First-principles data

We ran r2SCAN+U+rVV10 on TiBr2Cl in Amm2 and found that its energy of formation is -1.56 eV/atom. We ran r²SCAN on VPd6Zn5 in #65 and found that its energy of formation is -0.51 eV/atom. We ran r²SCAN on MgAu14Ga in #123 and found that its energy of formation is -0.11 eV/atom. When Sr4N2Br in #166 is calculated with r2SCAN+rVV10, the energy of formation is -1.20 eV/atom.